Calculated properties

compound  symmetry  functional  average bond length from Lu to its 4 closest atoms [Å]
monoclinic LuScY<sub>2</sub>O<sub>6</sub>  Cm  r²SCAN  2.164